Computed values

Within r²SCAN, the (100) surface of InP4N7 (space group Pmn21) (ending in P over N, from the bulk band edges) is found to have an ionization energy of 6.5 eV.

The (010) surface of Sr2ScAlSe5 (space group Cmc21) (ending in half a plane of Se over Se, from the bulk band edges) was studied in r2SCAN+rVV10, where its ionization energy equals 6.3 eV.

Within HSE, the (11-1) surface of AgGaSeS (space group Cc) (ending in Ag over S, from the bulk band edges) is found to have an ionization energy of 6.1 eV.

The (110) surface of thortveitite-type Ca2As2O7 (space group C2/m) (ending in 2 O over Ca, from the bulk band edges) was studied in r²SCAN, where its ionization energy equals 6.8 eV.